DFT results

Compound  Space group  Case  Method  Remark  Result
monoclinic LiGaW2O8  P2/c, monoclinic  -  r2SCAN  -  net magnetic moment μ 0.00 μ_B/atom
Ba3Zn2Ga3Si  P-6m2  -  r2SCAN  -  net magnetic moment μ 0.00 μ_B/atom
Mn4C  Pm-3m  -  r2SCAN  -  G 93.9 GPa; elastic modulus 215 GPa
fluorite-type PtSn2  Fm-3m, cubic  -  r2SCAN  -  density 10.56 g cm⁻³; energy relative to competing phases -12 meV/atom; E_coh per atom 4.51 eV atom⁻¹; electronic density of states at the Fermi level N(E_F) 0.30 per eV per atom
tetragonal PrMg2PdSi  I4/mmm, tetragonal  -  r2SCAN  -  density 5.22 g cm⁻³; electronic density of states at the Fermi level N(E_F) 0.302 per eV per atom
monoclinic Cs4BiBr3  C2/m, monoclinic  -  r2SCAN+rVV10  -  volume 41.3 Å3/atom
tetragonal K3U4O12  P4mm, tetragonal  -  PBEsol+U  with a line 96% as strong at 422 cm⁻¹  wavenumber of the strongest IR band 492 cm^-1
monoclinic Ba12Cr10B2O31  C2, monoclinic  -  r2SCAN+U  -  net magnetic moment μ 0.00 μ_B/atom
NaAcF4  P3  -  r2SCAN  -  volume 14.9 Å3/atom
monoclinic PdCrCl6  C2, monoclinic  double counting: following, kelvin: 600  PBEsol+DMFT at 600 K, paramagnetic  -  DMFT band gap in the paramagnetic phase 0.4 eV; DMFT long-time local moment along one axis in the paramagnetic state, maximum over sites 3.0 μB
orthorhombic LiAgNi2F6  Immm, orthorhombic  -  PBEsol  -  net magnetic moment μ 0.00 μ_B/atom
Ac2CoAl2O7  P-421m  -  r2SCAN+U  -  volume 14.8 Å3/atom